DFT (PBEsol) run on tetragonal MnNiAl₂ (110) surface (space group P4/mmm, tetragonal), 9.9 Å thick finished: work function = 4.72 eV
DFT (PBEsol) run on C16 Al₂Cu (101) surface, 9.4 Å thick finished: work function = 4.56 eV